According to PBEsol on rescaled r2SCAN geometries, one fluorine atom captured by a single vacancy in aluminum (Fm3̄m, No. 225) (F next to 3 Al) (remark: not checked against measurements) has an Eb of interstitial F to the vacancy (no ZPE, Eb > 0 for attraction) of 0.95 eV and a F–vacancy binding energy (relative to interstitial F, positive for attraction, with r2SCAN ZPE correction) of 0.94 eV.